| Crystal | Space group | Functional | Result | expt. |
|---|---|---|---|---|
| A15 Mo3Ir(321) surface | - | DFT-PBEsol | workfunction 4.39 eV | - |
| Li11Ga2Al7 | R-3m, rhombohedral | DFT-r2SCAN | B0 43 GPa | - |
| GeSi | P-6m2 | DFT-HSE06 | calculated E_gap 0.91 eV | Si0.5Ge0.5 (alloy, amorphous): optical gap = 1.45 eV (film, hydrogenated a-Si,Ge:H, about 50 at.% Ge, glow discharge, Tauc plot) |
| Cs2BiSb | P21/c, monoclinic | DFT-r2SCAN | B0 11 GPa | - |